First-principles data

Calculations on an O atom (bonded to 1 Si at 1.70 Å and 2 Al at 1.85 to 1.94 Å; 4.7 Å from the defect's centre; 0.8 Å into the amorphous Al2O3 from the interface) at an O vacancy (charge +2; 2.6 Å into the amorphous Al2O3 from the interface) in a stack of amorphous Al2O3 on amorphous SiO2 with HSE06 ΔSCF (remark: atoms' shifts narrowly missed their lab check; one small model of the interface) yield a core-level shift (CLS) of O 1s from its mean binding energy inside the pristine (defect-free) amorphous Al2O3 of 2.39 eV.
Calculations on a Ga atom (bonded to 4 O; to 5 O without the defect; 2.04 Å from the defect) at an O vacancy (charge +2; the missing O was bonded to 3 Ga; nearest metals Ga at 2.0 Å, Ga at 2.0 Å, Ga at 2.3 Å, Ga at 2.8 Å and Ga at 3.0 Å) in amorphous indium-gallium oxide (1:5 In:Ga) with DFT-r2SCAN (remark: not checked against measurements; a learned potential made the glass; without the cell's charged background, about 0.2 eV higher per unit of positive charge; with the core hole its sign may differ) yield an initial-state ΔBE(Ga 1s) vs. the Ga mean in the defect-free film of 0.44 eV and a ΔEB(Ga 1s, initial state) with respect to the same site in the defect-free cell of 0.94 eV.
With ωB97M-V//r²SCAN+rVV10, we obtain for F2 over fluorinated rutile TiO2(110) bearing F at 5.2 nm⁻² in terminal and 5.2 nm⁻² in bridging sites (coverage 0.87 per nm², intact) (remark: not checked against measurements; depends on the slab's thickness; the surface is metastable, as it has a lower form; at best metastable, as a reacted form is lower in r2SCAN+rVV10) an adsorbate binding energy Eb (more negative = stronger binding) of -0.12 eV.
With DFT-HSE06, we obtain for V_Al near the Si3N4/Al0.25Ga0.75N interface on the polar faces of Al0.25Ga0.75N (3.9 Å into the Al0.25Ga0.75N from interface 2, the N face, (000-1), of Al0.25Ga0.75N against Si3N4, at a site bonded to 4 N) (remark: one site in one model; a nearby site is lower; a lower state of another sort isn't counted; the defect moves or rebonds away from this site; not converged with the cell's size; this method missed its lab check) a trap energy ET − EV for the -2/-3 transition, with respect to the Al0.25Ga0.75N valence band of 2.37 eV, a conduction band minimum of Al0.25Ga0.75N minus the (-2/-3) charge transition level of 1.35 eV, a (-2/-3) charge transition level above the a-Si3N4 VBM of 1.94 eV and a trap depth below the conduction band of amorphous Si3N4, -2/-3 transition of 2.50 eV.